Calculated properties

Q³ α-cristobalite SiO2(101) surface (4.9 SiOH nm⁻²), band of the bend of OH bonded to Si (mixed with the Si-O stretch of OH bonded to Si; motion of the slab's own bonds; one mode per cell) at the reacting site after the step O-HfBr3* + H → O-HfBr2* + HBr (earlier: HfBr4 binds at O-H and loses Br as HBr), 1.6 nm² per periodic cell | rev-vdW-DF2 (remark: not checked against measurements; the product may have lower forms) | infrared intensity I_⊥ (per cell, field perpendicular to the surface plane): 0.0 km/mol
amorphous InGaZnO4 with a surface OH density of 6.9 nm⁻², band of the bend of OH bonded to Ga and In (one mode per cell) at the reacting site after the step O-H* + Si2Cl6 → O-Si(SiCl3)Cl2* + HCl (SiCl3 = trichlorosilyl), 1.2 nm² per periodic cell | r²SCAN+rVV10 (remark: not checked against measurements; one small patch, and a learned potential made the glass; the product may have lower forms) | infrared intensity I_⊥ (per cell, field perpendicular to the surface plane): 1.1 km/mol
GeTe (space group R3m), polar rhombohedral, tensile loading along [2-1-10] with the other five stress components relaxed | GGA-PBEsol | tensile Cauchy stress σ at a strain of 1%: 0.81 GPa | tensile Cauchy stress σ at a strain of 2.5%: 1.92 GPa
α-quartz GeO2 (space group P3121), Al on Ge's site next to Si on Ge's site, charge +1, spin 1, about C1 symmetry, nucleus: O with 1 Si at 1.60 Å and 1 Ge at 1.76 Å, 5.33 Å from the atom with the most spin | HSE | N_p↑ − N_p↓ in the atom's PAW sphere: 0.066 electrons